Simulation summary

We ran r²SCAN on LaAg [Cmcm] and found that its interband ε2 (0.5 eV) is 77, its interband ε2 (0.75 eV) is 53, its interband ε2 (1 eV) is 39, its interband ε2 (1.25 eV) is 28, its interband ε2 (1.5 eV) is 20 and its interband ε2 (2 eV) is 10. We ran r2SCAN+U+rVV10 on LiSrMnCl6 [C2] and found that its volume is 24 Å³ per atom.